{"formula": "CrAu5", "sg": "Cmmm", "case": "-2.4% uniaxial strain along [010]", "xc": "DFT (PBEsol)", "distance from Au to its farthest first-shell neighbor [Å]": 2.927, "mean transverse strain ε_trans [%]": 1.132}
{"formula": "YAu₂Zn₅", "sg": "Immm, no. 71", "case": "+0.75% equibiaxial strain in (001)", "xc": "r2SCAN meta-GGA", "distance from Au to its farthest first-shell neighbor [Å]": 2.694, "strain perpendicular to the (001) plane [%]": -0.774}